First-principles data

LDA predicts that Ti4InSiN2 (P-6m2) has a formation enthalpy of -1.4 eV atom⁻¹. LDA gives SnO (Pmn2_1, orthorhombic) ([100]–[001] shear strain: +2.4%) an E_strain of 0.786 meV/atom and a τ_shear of 0.608 GPa. PET-MAD-S 1.6 (machine-learned potential) predicts that SnSi7 (P-4m2) (-1.2% biaxial strain in the (001) plane) has a V/N of 21 Å³ per atom. PET-MAD-S 1.6+D3(BJ) (machine-learned potential) predicts that Ga2NP (Pmc2_1, orthorhombic) has a V/N of 15 Å³ per atom.